Calculated properties

| Compound | Symmetry | Theory | F_vib including zero-point energy at 50 K [meV atom⁻¹] | F_vib including zero-point energy at 100 K [meV atom⁻¹] | F_vib including zero-point energy at 200 K [meV atom⁻¹] | F_vib including zero-point energy at 298 K [meV atom⁻¹] | F_vib including zero-point energy at 600 K [meV atom⁻¹] | F_vib including zero-point energy at 1000 K [meV atom⁻¹] |
|---|---|---|---|---|---|---|---|---|
| Li3Zn2SbO6 | C2/m | r²SCAN | 63 | 61 | 53 | 37 | -49 | -220 |